DFT results

Crystal	Symmetry	System	Theory	Remark	Isotropic ¹⁴N hyperfine coupling a [MHz]	Axial ¹⁴N hyperfine coupling b (A∥ = a + 2b) [MHz]	Quadrupole coupling eQVzz/h of ¹⁴N [MHz]	Net spin on the atom (in its Voronoi cell) [electrons]
orthorhombic disilicon dinitride oxide (Si2N2O)	Cmc21, No. 36	point defect N_O, charge 0, spin 1/2, about Cs symmetry, nucleus: N with 3 Si at 1.72 to 1.73 Å, 2.76 Å from the atom with the most spin, mean of 2 alike	DD-PBE0 on HSE06 geometries	-	1.75	1.62	-2.10	0.025
β-Si3N4	P63/m	Cr on Si's site, charge +1, spin 1/2, about Cs symmetry, nucleus: N with 2 Si at 1.76 Å and 1 Cr at 1.79 Å, 1.79 Å from the atom with the most spin	DD-PBE0 on HSE06 geometries	-	-4.79	3.33	-1.75	0.032
2H-aluminium nitride	-	point defect Cl_N, charge +1, spin 1/2, about Cs symmetry, nucleus: N with 4 Al at 1.85 to 1.90 Å, 3.21 Å from the atom with the most spin	DD-PBE0 on HSE06 geometries	-	30.8	2.33	-0.25	0.062
wurtzite GaN	P63mc	Ge on Ga's site next to a vacancy of Ga, charge +1, spin 3/2, about C1 symmetry, nucleus: N with 3 Ga at 1.93 to 1.94 Å, with the most spin	DD-PBE0 on HSE06 geometries	the ground state is unsure	10.6	12.8	4.24	0.847
cubic carbon (C)	Fd-3m, No. 227	V_C–N_C center, charge -1, spin 1, about C3v symmetry, nucleus: N with 3 C at 1.47 Å, part of the defect, 2.74 Å from the atom with the most spin	DD-PBE0 on HSE06 geometries	-	-2.49	0.11	-7.27	0.010